First-principles data

compound & system & theory & remark & site-averaged germanium effective coordination number & average Ge–ligand distance in the first coordination shell [Å] & avg. Ge partial charge (Bader) [e] & average bond vector change in regions remote from the dopants [Å] \\
\hline
slab model of the monoclinic Hf$_{0.5}$Zr$_{0.5}$O$_2$ (-111) surface (P21/c, free-standing, 6 cation layers) & Hf and Zr in alternate planes, with 2 H2O taken up on each face, doped with 1 Ge for Hf per 44 Å² cell, dopants in the outermost cation layer at the face with the higher vacuum level before doping & r2SCAN+rVV10 & not checked against measurements; includes a lasting rearrangement of the host & 4.9 & 1.841 & 2.50 & 0.02 \\